Calculated properties

Compound & Space group & Method & Result \\
\hline
sigma-3 asymmetric tilt grain boundary (331)/(5 5 11) with tilt axis [1-10] in fcc Cu & - & DFT (r2SCAN) & shortest Cu-Cu contact 2.43 Å \\
Cu5Zn8 & I-43m & rev-vdW-DF2 & shortest Cu-Cu interatomic distance 2.537 Å; shortest copper-zinc distance 2.516 Å; shortest Zn-Zn interatomic distance 2.614 Å \\